Computed values

- hydroxylated α-cristobalite SiO2(101) (single silanols, 4.9 OH/nm²), band of the bend of MoH bonded to three Cl and O (one mode per cell) at the reacting site after the step O-MoCl4* + SiH4 → O-MoHCl3* + SiH3Cl (earlier: MoCl5 binds at O-H and loses Cl as HCl), 1.6 nm² cell: PBEsol (remark: such values missed their lab check in r2SCAN+rVV10; the product may have lower forms) harmonic vibrational wavenumber ν̃ 802 1/cm